r2SCAN+rVV10 run on BiLiTe₂ (R-3m, rhombohedral) finished: total magnetic moment per atom = 0.00 μB per atom
r²SCAN run on In₂RhZr₃Hf₃ (P-62m, hexagonal) finished: total magnetic moment per atom = 0.00 μB per atom
r2SCAN+rVV10 run on LaPdH4 (P-6) finished: total magnetic moment per atom = 0.00 μB per atom
r²SCAN run on Rh₂MnTh (Fm-3m, cubic) finished: total magnetic moment per atom = 1.17 μB per atom
r²SCAN run on Tl₄TbNa₃ (Im-3m, cubic) (remark: 4f moments left out) finished: total magnetic moment per atom = 0.00 μB per atom
r2SCAN+rVV10 run on TiNaCsO₃ (Cmcm, orthorhombic) finished: total magnetic moment per atom = 0.00 μB per atom
r2SCAN+rVV10 run on PbInBaH (P3m1, trigonal) finished: total magnetic moment per atom = 0.00 μB per atom
r²SCAN run on V2Mn3Si2 (Immm) (remark: the magnetic order is undecided) finished: total magnetic moment per atom = 0.52 μB per atom